Simulation summary

formula, symmetry, system, theory, remark, ΔEf [eV]
K₄PtP₂, "R-3m, No. 166", "Pt_P×, 28-atom cell, from the pure elements", LDA, doubtful: it includes the strain energy of another functional's geometry, 2.39
Y8AuGe5, I-4, "neutral Au-on-Ge antisite (site 1 of 2), 28-atom cell, from the pure elements", MACE-MPA-0 (machine-learned potential), -, 0.71